Q: What does r2SCAN meta-GGA give for the (11-20) surface of Sc2Te3 in R-3 (3.5 Å film)?
A: The electron affinity χ is 4.17 eV.

Q: What does HSE12s give for the (100) surface of Sr2MnO3F in P4/nmm (3.8 Å film) (remark: not the ground state)?
A: The electron affinity χ is 2.89 eV.

Task: estimate the HSE06 hybrid DFT result for the Zn4CdS3Se2(100) surface in I-4m2 (3.9-Å-thick slab).
Answer: electron affinity χ 3.01 eV

Q: What does rev-vdW-DF2 give for the KRb4F5(110) surface in I4/m (12.4-Å-thick slab)?
A: The electron affinity χ is 1.25 eV.

Task: estimate the DFT-LDA result for a freestanding sheet of ScSb5Se3Te6 in Cm (1L) (remark: doubtful).
Answer: electron affinity χ 4.63 eV

Q: What does MS0 give for the CrSrF6(11-20) surface in R-3m (3.6-Å-thick slab)?
A: The electron affinity χ is 6.66 eV.

Task: estimate the mTASK result for the Al2GaBN4(100) surface in I-4 (4.2-Å-thick slab).
Answer: electron affinity χ 2.61 eV

Task: estimate the DFT (PBEsol) result for the (010) surface of LaScNiS3 in P21/m (3.7 Å film).
Answer: electron affinity χ 3.23 eV

Q: What does HSEsol give for the (101) surface of Pb2SSe in I41/amd (10.7 Å film)?
A: The electron affinity χ is 3.33 eV.

Q: What does DFT (PBEsol) give for the BiZnSrH(11-20) surface in P3m1 (11.2-Å-thick slab)?
A: The electron affinity χ is 3.19 eV.

Q: What does r2SCAN+D3(BJ)-ATM give for the lithium oxide(311) surface in Fm-3m (5.5-Å-thick slab)?
A: The electron affinity χ is 1.18 eV.

Task: estimate the rev-vdW-DF2 result for the Hg2CdSTe2(100) surface in Imm2 (8.9-Å-thick slab).
Answer: electron affinity χ 4.70 eV

Q: What does r2SCAN meta-GGA give for neutral Sb on the Te site (3-fold site) in a sheet of Bi2Sb2Se3Te3 (20 atoms/cell) (remark: doubtful)?
A: The electron affinity χ is 5.14 eV.

Task: estimate the DFT-LDA result for the PdKH(100) surface in Cmcm (8.2-Å-thick slab).
Answer: electron affinity χ 3.08 eV

Task: estimate the MS-PBEl result for the (001) surface of Li2SnF6 in P42/mnm (9.2 Å film).
Answer: electron affinity χ 2.69 eV

Task: estimate the rVV10 result for the Ag3PSe4(100) surface in Pmn2_1 (3.9-Å-thick slab).
Answer: electron affinity χ 4.27 eV

Task: estimate the DFT (PBEsol) result for the (11-20) surface of PdAs2O6 in P-31m (9.8 Å film).
Answer: electron affinity χ 6.39 eV

Task: estimate the rVV10 result for a sheet of HfZrS2Se2 in Cm (2 layers).
Answer: electron affinity χ 5.24 eV

Q: What does DFT (PBEsol) give for the HfBaP2(11-20) surface in R-3m (7.8-Å-thick slab)?
A: The electron affinity χ is 3.20 eV.

Task: estimate the optB88-vdW result for the Zn2SrF6(11-20) surface in P-31m (10.6-Å-thick slab).
Answer: electron affinity χ 3.77 eV

Q: What does HSE06+D3 give for a freestanding sheet of Ti2ZrHfS8 in C2/m (layer count 2)?
A: The electron affinity χ is 5.45 eV.

Q: What does HSE06 hybrid DFT give for the ZnMgS2(010) surface in Pnma (5.5-Å-thick slab)?
A: The electron affinity χ is 3.21 eV.

Q: What does HISS give for the IrScO4(001) surface in P2_1/c (10.5-Å-thick slab) (remark: doubtful)?
A: The electron affinity χ is 6.23 eV.

Task: estimate the DFT-LDA result for a sheet of Ga6Te5Se in Cm (1 layer) (remark: doubtful).
Answer: electron affinity χ 3.92 eV

Task: estimate the r2SCAN meta-GGA result for the rubidium calcium fluoride(100) surface in P4/mbm (12.5-Å-thick slab).
Answer: electron affinity χ 1.16 eV

Task: estimate the HISS+SOC result for the half-Heusler IrTiAs(110) surface in F-43m (8.3-Å-thick slab).
Answer: electron affinity χ 3.93 eV

Q: What does DFT (PBEsol) give for the Pb3MgS3Se(010) surface in Cm (4.1-Å-thick slab)?
A: The electron affinity χ is 2.90 eV.

Task: estimate the r2SCAN meta-GGA result for the bismuth pyrotitanate(110) surface in C2/m (5.6-Å-thick slab).
Answer: electron affinity χ 4.15 eV

Task: estimate the PBEsol+D3(BJ) result for the Ga4SiO8(110) surface in C2/m (8.5-Å-thick slab).
Answer: electron affinity χ 5.11 eV

Task: estimate the HSE06+D3 result for a sheet of InGaSeTe in P63mc (3 layers) (remark: doubtful).
Answer: electron affinity χ 4.69 eV

Q: What does HSE06 hybrid DFT give for a freestanding sheet of PtHfSe2Te2 (remark: doubtful)?
A: The electron affinity χ is 4.55 eV.

Task: estimate the DFT (PBEsol) result for the (100) surface of LuSeO3F in P21/m (8.5 Å film).
Answer: electron affinity χ 3.36 eV